orthorhombic antimony(III) phosphate [Cmcm, #63]
functional: SevenNet-l3i5 (machine-learned potential)
volume: 14.4 Å³ per atom

rhombohedral Ga<sub>5</sub>PAsSb<sub>3</sub> [R3m, #160]
functional: r²SCAN0+SOC
volume: 25.4 Å³ per atom

rhombohedral TiW<sub>6</sub> [R-3m, #166]
functional: EAM (force field)
lowest optical phonon at the zone centre (negative if imaginary): 129.0 cm⁻¹

MnP-type zirconium monotelluride
functional: DFT-LDA
remark: doubtful: it includes the strain energy of another functional's geometry
formation energy: -0.98 eV per atom

trigonal MgCdSSe [P3m1, #156], at a pressure of 3 GPa
functional: DFT-LDA
volume: 23.4 Å³ per atom

BaLaPt4 [F-43m]
functional: r2SCAN meta-GGA
phonon-limited resistivity at 300 K: 39.5 μΩ cm

orthorhombic MgInAl [Imma, #74]
functional: r2SCAN meta-GGA
remark: doubtful
density of states within about 0.2 eV of the Fermi level: 0.373 states/eV per atom

orthorhombic HfZrB<sub>4</sub> [Pmmm, #47]
functional: GGA-PBEsol
volume: 9.9 Å³ per atom

tetragonal PdSi<sub>2</sub> [I4/mcm, #140], with the lattice vectors of CoSi<sub>2</sub>
functional: r2SCAN meta-GGA
remark: without LO-TO splitting
highest zone-center phonon: 552 cm⁻¹

rhombohedral aluminium carbide, +3% [11-20] uniaxial strain, lateral dimensions fixed
functional: HSE06 hybrid DFT
computed smallest direct gap: 2.864 eV

LaZrCo2Si2 [P-3m1]
functional: r2SCAN meta-GGA
formation energy: -0.64 eV per atom

tetragonal scandium tantalate [I4<sub>1</sub>md, #109]
functional: r²SCAN+D3(BJ)
hole mass (harmonic mean over directions): 2.128 m_e

PbZnSSe [P3m1]
functional: PET-OMAD-S (machine-learned potential)
lowest optical phonon at the zone centre (negative if imaginary): 49.30 cm⁻¹

tetragonal Pt<sub>2</sub>Ge [I4/mmm, #139]
functional: r2SCAN meta-GGA
volume: 16.6 Å³ per atom

orthorhombic GaAlB<sub>2</sub>N<sub>4</sub> [Amm2, #38], -0.8% (001) biaxial strain
functional: PBEsol+D3
computed band gap: 2.96 eV

LaAlTa2O8 [Imm2]
functional: HSE06 hybrid DFT
formation energy: -3.03 eV per atom

cubic Hf<sub>3</sub>TaP [Pm-3m, #221]
functional: r2SCAN meta-GGA
lowest optical phonon at the zone centre (negative if imaginary): 13.75 cm⁻¹

monoclinic MgCu<sub>2</sub>SiSe<sub>3</sub>Te [Cm, #8]
functional: HSE06 hybrid DFT
formation energy: -0.61 eV per atom

Sr4ZrPb3O12 [P-1], +1.6% biaxial strain in the (010) plane, other dimensions held
functional: CHGNet 0.3.0 (machine-learned potential)
energy relative to the unstrained cell: 4.742 meV/atom
mean in-plane stress, positive in tension: 3.025 GPa

trigonal Y<sub>3</sub>Zr<sub>2</sub>N<sub>4</sub> [P-3m1, #164]
functional: PET-OMAD-S (machine-learned potential)
volume: 14.7 Å³ per atom

rhombohedral Hf<sub>2</sub>GaN [R3m, #160], at a pressure of 7.5 GPa
functional: GGA-PBEsol
volume: 14.6 Å³ per atom

tetragonal AlB<sub>3</sub>N<sub>4</sub> [P-4m2, #115]
functional: GGA-PBEsol
volume: 6.9 Å³ per atom

trigonal MgBeZnTe<sub>3</sub> [P3m1, #156]
functional: GGA-PBEsol
volume: 27.6 Å³ per atom

RbNa2H3 [Immm], +1.5% uniaxial strain along [001], other dimensions held
functional: mBEEF
energy relative to the unstrained cell: 0.209 meV/atom
uniaxial stress, positive in tension: 0.182 GPa